crystal; symmetry; method; real part of the dielectric constant at a wavelength of 633 nm; imaginary part of the relative permittivity at 633 nm
cubic La₃CoIn intermetallic; Pm3̄m; r²SCAN; -0.32; 17
PdZr2Te4; C2/m; r2SCAN+rVV10; 4.9; 13
rhombohedral BaPdCuIn intermetallic; R3m; r²SCAN; -3.0; 7.0
orthorhombic RuPdZnGa intermetallic; Pmmm; r²SCAN; 1.0; 19